Computed values

Calculations on Hf3S4Se4Ti in P-3m1, trigonal with PBEsol+SOC yield a N(E) within ~0.4 eV of E_F of 0.202 states/eV per atom.

Calculations on S5Se3Ti2V2 in Pm, monoclinic with r2SCAN+D3(BJ) yield a N(E) within ~0.4 eV of E_F of 0.384 states/eV per atom, a near-E_F spin polarization of 64.27 % and a largest on-site spin moment of 1.236 μB.

Calculations on MoTlOF2 in Imma (C2/m order) with LDA (VWN) yield a N(E) within ~0.4 eV of E_F of 0.450 states/eV per atom.

With HSE06, we obtain for C8Nb3Si5 in P3m1, trigonal (at 2 GPa) a N(E) within ~0.4 eV of E_F of 0.250 states/eV per atom.

Calculations on AgBa2In2O6 in C2/m, monoclinic with MVS yield a N(E) within ~0.4 eV of E_F of 0.213 states/eV per atom.

Calculations on MnAg2Ga in P4/mmm with mTASK yield a N(E) within ~0.4 eV of E_F of 0.301 states/eV per atom and a largest on-site spin moment of 4.291 μB.

With LDA, we obtain for HfPt2S8Sn in P2/m, monoclinic a N(E) within ~0.4 eV of E_F of 0.229 states/eV per atom.

Calculations on ordered Hf0.5Ti1.5Sn in P3m1, trigonal with rSCAN yield a N(E) within ~0.4 eV of E_F of 0.751 states/eV per atom.